Calculated properties

Formula  Symmetry  Case  Theory  Remark  Relative energy taking the Cm atomic ordering with 30% unlike-species pairs as zero [meV/atom]
In2GaAl2BAs6  P1  P1 ordered phase, 60% dissimilar pairs  hybrid DFT (HSE06)  doubtful: it includes the strain energy of another functional's geometry  -1.039